With r2SCAN+rVV10, we obtain for Sr2Ca2Be3(SO4)F12 (space group P1, No. 1) a calculated energy band gap of 7.21 eV.